Computed values

Task: estimate the r²SCAN result for orthorhombic Ba2Ag5In3 [Ibam, #72].
Answer: formation energy -0.31 eV atom⁻¹

Task: estimate the r²SCAN result for YCoGa5 [P4/mmm].
Answer: formation energy -0.45 eV atom⁻¹

Task: estimate the r²SCAN+rVV10 result for rhombohedral VHSeS [R3m, #160].
Answer: formation energy -0.67 eV atom⁻¹

Q: What does r²SCAN give for tetragonal ScCoSn [P4/nmm, #129]?
A: The formation energy is -0.46 eV atom⁻¹.

Task: estimate the r²SCAN result for Sr2Ag2Sn [C2/c].
Answer: formation energy -0.49 eV atom⁻¹

Task: estimate the r²SCAN result for trigonal Ba7Sr2 [P-31m, #162].
Answer: formation energy -0.01 eV atom⁻¹

Q: What does r²SCAN+U give for triclinic MgV2O2F6 [P1, #1]?
A: The formation energy is -3.08 eV atom⁻¹.

Q: What does r²SCAN give for rhombohedral LiPdF6 [R-3, #148]?
A: The formation energy is -1.73 eV atom⁻¹.